ordered WS₁.₂₅Se₀.₇₅ (Pm), Pm-type order, 54% pairs of dissimilar atoms; optB88-vdW (remark: doubtful: it includes the strain energy of another functional's geometry); energy relative to the Pm ordering with 25% unlike pairs: -4.210 meV/atom